We ran G₀W₀@HSE06 with spin-orbit coupling on CaHfPt in P4/nmm and found that its margin of the class by G0W0 is 1.88 eV.
When InGeSe in R-3m (start: HSE06) is calculated with G₀W₀@HSE06 with spin-orbit coupling, the margin of the class by G0W0 is 0.80 eV and the inversion energy by G0W0 (negative if inverted) is 0.80 eV.
When RuTe2 in Pa-3 (start: HSE06) is calculated with G₀W₀@HSE06 with spin-orbit coupling, the margin of the class by G0W0 is 0.58 eV and the inversion energy by G0W0 (negative if inverted) is 0.58 eV.
We ran G₀W₀@HSE06 with spin-orbit coupling on Si2Se in Pmmn (start: HSE06) and found that its margin of the class by G0W0 is 0.59 eV and its inversion energy by G0W0 (negative if inverted) is 0.59 eV.
We ran G₀W₀@HSE06 with spin-orbit coupling on Ca₄Au₃Sb in I4/mmm and found that its margin of the class by G0W0 is 0.70 eV.
We ran G₀W₀@HSE06 with spin-orbit coupling on Mg7Au2Sn in R-3m (start: HSE06) and found that its margin of the class by G0W0 is 0.10 eV and its inversion energy by G0W0 (negative if inverted) is -0.10 eV.
We ran G₀W₀@HSE06 with spin-orbit coupling on Bi2GeTe4 in R-3m (start: HSE06) and found that its margin of the class by G0W0 is 0.17 eV and its inversion energy by G0W0 (negative if inverted) is -0.26 eV.